Q: What does r²SCAN+rVV10 give for Rb$_5$AuOBr$_2$ (Cmcm, #63)?
A: The closest Rb–O contact distance is 2.66 Å, the closest Rb–Au contact distance is 3.25 Å and the closest Rb–Br contact distance is 3.45 Å.

Task: estimate the DFT (r2SCAN) result for Cd₂ScPaO₆ (R3, rhombohedral).
Answer: closest Sc–O contact distance 2.10 Å, closest Pa–O contact distance 2.17 Å and closest Cd–O contact distance 2.21 Å